According to r2SCAN+rVV10, the (001) surface of SiO(SeO3) (space group P21/c) has an ionization energy of 7.02 eV.
At the r2SCAN meta-GGA level, a GdIn₃O₆(111) slab (space group Ia-3, no. 206) shows an ionization energy of 6.05 eV.
According to r2SCAN meta-GGA, a CaPb₂SnTe₄(01-18) slab (space group R-3m, no. 166) has an ionization energy of 4.52 eV.
At the r2SCAN+rVV10 level, the (0001) surface of Mg2P2Se6 (space group P-31c) shows an ionization energy of 6.27 eV.
At the r2SCAN meta-GGA level, a SrRu₂O₆(0001) slab (space group P-31m, no. 162) shows an ionization energy of 3.52 eV.
According to r2SCAN+rVV10, the (112) surface of KAuH3 (space group P4/mbm) has an ionization energy of 4.50 eV.
At the r2SCAN+rVV10 level, an AgScP₂Se₆(0001) slab (space group P-31c, no. 163) shows an ionization energy of 5.92 eV.
According to r2SCAN meta-GGA, a HfSnO₄(211) slab (space group P2₁/c, no. 14) has an ionization energy of 7.11 eV.
According to r2SCAN+rVV10, an ordered MgSe₀.₇₅S₀.₂₅(0001) slab (space group P6₃/mmc, no. 194) has an ionization energy of 6.07 eV.
According to r2SCAN meta-GGA, a LiTi₂N₃(001) slab (space group Cmcm, no. 63) has an ionization energy of 5.02 eV.
According to r2SCAN+rVV10, the (110) surface of Li2PbSe3 (space group Cmc21) has an ionization energy of 5.48 eV.
According to r2SCAN meta-GGA, a GdBiFe₂O₆(12-1) slab (space group P2₁/m, no. 11) has an ionization energy of 5.68 eV.
At the r2SCAN+rVV10 level, an In₄As₃Te(100) slab (space group I-42m, no. 121) shows an ionization energy of 4.80 eV.
At the r2SCAN+U level, an Ag₄WO₅(100) slab (space group I-4, no. 82) shows an ionization energy of 5.10 eV.
At the r2SCAN meta-GGA level, the (01-12) surface of ZnSiF6 (space group R-3) shows an ionization energy of 10.20 eV.
According to r2SCAN meta-GGA, a ZnBe₂Te₃(11-20) slab (space group P6₃mc, no. 186) has an ionization energy of 5.58 eV.
According to r2SCAN meta-GGA, the (0001) surface of CaTa2O6 (space group P-3) has an ionization energy of 5.92 eV.
At the r2SCAN meta-GGA level, a BaAs₂O₆(11-22) slab (space group P-31m, no. 162) shows an ionization energy of 6.76 eV.
According to r2SCAN meta-GGA, a La₃BiO₇(101) slab (space group Cmcm, no. 63) has an ionization energy of 5.93 eV.
At the r2SCAN+rVV10 level, a ZnBeS₂(11-20) slab (space group R3m, no. 160) shows an ionization energy of 6.35 eV.
At the r2SCAN+U level, the (110) surface of FeNbO4 (space group P-421m) shows an ionization energy of 7.60 eV.
According to r2SCAN meta-GGA, a MgAl₂Ti₃O₁₀(01-2) slab (space group P-1, no. 2) has an ionization energy of 7.50 eV.
According to r2SCAN+rVV10, a Sb₂Se₂S(0001) slab (space group R-3m, no. 166) has an ionization energy of 5.41 eV.
According to r2SCAN meta-GGA, the (100) surface of HfSn2O4 (space group P42/mbc) has an ionization energy of 4.74 eV.